Calculated properties

When the (105) surface of HfSc2N [Immm, no. 71] is calculated with r²SCAN+rVV10, the surface formation energy is 1.73 J m-2.